Computed values

H-terminated Ge(100)-(2×1) (one H per dimer atom), C atom (in C9H24HfN3; bonded to 2 H, N and C; one of 3 alike) of the adsorbed product of the step Ge-H* + Hf(NEtMe)4 → Ge-Hf(NEtMe)3* + HNEtMe, coverage = 0.78/nm2 / r²SCAN+rVV10 (remark: the product may have lower forms) / bond length C-H 1.10 Å / bond length C-N 1.45 Å / bond length C-C 1.52 Å / height above the adsorbate-free surface's top heavy atom 4.0 Å
dried a-SiO2 slab with a free OH coverage of 1.4 nm⁻² and strained Si exposed at the surface, C atom (bonded to H and 2 N; C-N 1.33 Å) of intact adsorbed 1,2,4-triazole, coverage = 0.69/nm2 / r²SCAN+rVV10 (remark: one small patch, and a learned potential made the glass; the surface is metastable, as it has a lower form) / bond length C-H 1.08 Å / height above the adsorbate-free surface's top heavy atom 0.9 Å